{"formula": "the reaction CH2C(C)CCHCHC(C)CCHO* → CCHCHC(C)CCHO* + CH2CC* on Ru(0001)", "xc": "harmonic transition-state theory on optB88-vdW//rev-vdW-DF2", "remark": "the same calculation in rev-vdW-DF2 missed its lab check on barriers", "log10(kf/s⁻¹) at 200 °C": 6.4, "log10(kf/s⁻¹) at 300 °C": 7.7, "log10(kf/s⁻¹) at 400 °C": 8.6, "log10 of the reverse rate coefficient in s⁻¹ per surface site at 300 °C, for unit coverages of the reacting species": 4.2}